DFT results

formula, theory, remark, site-to-site standard deviation of the +1/-1 thermodynamic transition level [eV], "σ[ε(+1/-1)] over sites, any downhill hops included for each charge state [eV]"
H_O in a-SnZnO (Sn:Zn = 1:1), DD-PBE0, "a learned potential made the glass; not checked against measurements; some of its traps are shallow in r2SCAN, and may ionise in a larger cell", 0.36, 0.23